## FeF₂(CO)₃⁻ formation from gaseous FeF₂(CO)₄ by electron-induced dipolar dissociation with loss of CO⁺
r2SCAN-D4//ωB97X-D3(BJ) results
remark: not checked against measurements; a ground state's spin is unsure
minimum energy thermochemically required for the reaction at 0 K: 11.82 eV

## gas-phase ion-pair formation e⁻ + SiH3(vinyl) → SiH2(vinyl)⁺ + H⁻ + e⁻
B2GP-PLYP-D3(BJ)//ωB97X-D3(BJ) results
remark: not checked against measurements
minimum energy thermochemically required for the reaction at 0 K: 10.30 eV